Computed values

| Formula | Symmetry | Theory | Remark | Result |
|---|---|---|---|---|
| Rb2CdO2 | Ibam | DFT-PBEsol | doubtful | harmonic mean of the directional hole effective masses 2.440 m_0 |
| HgHfF6 | Fm-3m | DFT-r2SCAN | doubtful | harmonic mean of the directional hole effective masses 0.944 m_0 |
| ordered Hf0.25Zr0.75O2 | P1 | r²SCAN+D3(BJ)-ATM | - | harmonic mean of the directional hole effective masses 1.923 m_0 |
| BaSrCa2Sb2O | I4mm | DFT-PBEsol | - | harmonic mean of the directional hole effective masses 0.188 m_0; VRH shear modulus G 29.38 GPa; E_Hill 72.32 GPa; C11 90.44 GPa; C12 32.78 GPa |
| YInN2 | I41/amd | DFT-r2SCAN | - | harmonic mean of the directional hole effective masses 0.634 m_0 |
| LaLu3Se4F4 | Imm2 | DFT-r2SCAN | - | harmonic mean of the directional hole effective masses 0.730 m_0; maximum zone-centre vibrational frequency of the computational cell 481.1 cm⁻¹ |
| Al5P2As3 | I-4m2 | PBEsol+D3(BJ) | - | harmonic mean of the directional hole effective masses 0.300 m_0 |
| Ca2In3GaTe8 | Pm | DFT-r2SCAN | - | harmonic mean of the directional hole effective masses 0.512 m_0 |
| Rb3TlCl4 | I4/mmm | rev-vdW-DF2 | - | harmonic mean of the directional hole effective masses 0.675 m_0; VRH shear modulus G 8.60 GPa; E_Hill 22.29 GPa; C11 44.48 GPa; C12 5.12 GPa |
| BeHg4Se5 | I-4 | MGGAC | - | harmonic mean of the directional hole effective masses 0.242 m_0 |
| ZnGa2SeS3 | Cm | DFT-r2SCAN | doubtful | harmonic mean of the directional hole effective masses 0.459 m_0 |
| ordered LiI0.5Br0.5 | I-42d | r²SCAN+D3(BJ)-ATM | - | harmonic mean of the directional hole effective masses 1.422 m_0; maximum zone-centre vibrational frequency of the computational cell 365.9 cm⁻¹ |